{"formula": "polar Pca2_1 Hf₀.₅Zr₀.₅O₂(001) slab between the (110) faces of two molybdenum electrodes shorted together", "case": "8 cation planes thick, ordered alloy, bcc Mo strained to fit the film, abrupt single-domain model, polarization counted from cubic fluorite, with 1/2 O removed for each outermost cation at its top interface, polarized toward the top interface, at the interface that the polarization points away from", "xc": "r2SCAN+rVV10", "remark": "not checked against measurements", "areal number density of film O to electrode Mo contacts [per nm²]": 18.9, "d_min(O_film–Mo_electrode) [Å]": 2.07, "interatomic distance averaged over O(film)···Mo(electrode) contacts [Å]": 2.19, "areal number density of film Zr to electrode Mo contacts [per nm²]": 13.9, "d_min(Zr_film–Mo_electrode) [Å]": 2.93, "interatomic distance averaged over Zr(film)···Mo(electrode) contacts [Å]": 3.39}
{"formula": "SrMoO₃/t-BaTiO₃ (P4mm)/SrMoO₃ (001) junction with MoO₂-terminated electrodes at zero bias (short circuit)", "case": "17 cation planes thick, ending in BaO, cubic perovskite SrMoO3 strained to fit the film, abrupt single-domain model, at the interface that the polarization points toward", "xc": "r2SCAN+rVV10", "remark": "not checked against measurements", "areal number density of film O to electrode Mo contacts [per nm²]": 6.4, "d_min(O_film–Mo_electrode) [Å]": 2.06, "interatomic distance averaged over O(film)···Mo(electrode) contacts [Å]": 2.06, "areal number density of film Ba to electrode O contacts [per nm²]": 25.4, "d_min(Ba_film–O_electrode) [Å]": 2.89, "interatomic distance averaged over Ba(film)···O(electrode) contacts [Å]": 2.89}
{"formula": "polar Pca2_1 ZrO₂(001) slab between the (110) faces of two molybdenum electrodes shorted together", "case": "6 cation planes thick, bcc Mo strained to fit the film, abrupt single-domain model, polarization counted from cubic fluorite, at the interface that the polarization points away from", "xc": "r2SCAN+rVV10", "remark": "not checked against measurements", "areal number density of film O to electrode Mo contacts [per nm²]": 18.8, "d_min(O_film–Mo_electrode) [Å]": 2.06, "interatomic distance averaged over O(film)···Mo(electrode) contacts [Å]": 2.18, "areal number density of film Zr to electrode Mo contacts [per nm²]": 26.3, "d_min(Zr_film–Mo_electrode) [Å]": 2.94, "interatomic distance averaged over Zr(film)···Mo(electrode) contacts [Å]": 3.42}
{"formula": "SrMoO₃/t-PbTiO₃ (P4mm)/SrMoO₃ (001) junction with MoO₂-terminated electrodes at zero bias (short circuit)", "case": "17 cation planes thick, ending in PbO, cubic perovskite SrMoO3 strained to fit the film, abrupt single-domain model, at the interface that the polarization points away from", "xc": "r2SCAN+rVV10", "remark": "not checked against measurements", "areal number density of film O to electrode Mo contacts [per nm²]": 6.6, "d_min(O_film–Mo_electrode) [Å]": 1.95, "interatomic distance averaged over O(film)···Mo(electrode) contacts [Å]": 1.95, "areal number density of film Pb to electrode Mo contacts [per nm²]": 26.6, "d_min(Pb_film–Mo_electrode) [Å]": 3.59, "interatomic distance averaged over Pb(film)···Mo(electrode) contacts [Å]": 3.59}